Computed values

According to DFT (r2SCAN), NiAs-type SnCu [P63/mmc] (at 2 GPa) has an average DOS within approximately ±0.2 eV of the Fermi level of 0.291 states/eV per atom, a Fermi-surface average of vF of 11.82 10⁵ m/s, an intraband plasma frequency ωp (isotropic average) of 8.357 eV, an intraband plasma frequency ωp (E ∥ ab) of 8.672 eV, a c-axis unscreened plasma energy of 7.690 eV and a ρ0λ averaged over transport directions of 9.020 10⁻¹⁶ Ω m².
At the WC level, Zr2VN3 [P-3m1, No. 164] (remark: doubtful) shows an average DOS within approximately ±0.2 eV of the Fermi level of 0.499 states/eV per atom.
At the DFT (PBEsol) level, SiTaC2 [R-3m, No. 166] shows an average DOS within approximately ±0.2 eV of the Fermi level of 0.259 states/eV per atom, a Fermi-surface average of vF of 6.715 10⁵ m/s, a Hill shear modulus of 183.7 GPa, a VRH Young's modulus of 455.7 GPa, an elastic stiffness constant C11 of 599.2 GPa and an elastic stiffness constant C12 of 171.6 GPa.
At the revPBE level, LaIn3 [Pm-3m, No. 221] (uniaxial strain ∥ [110]: +4.5%) shows an average DOS within approximately ±0.2 eV of the Fermi level of 0.519 states/eV per atom.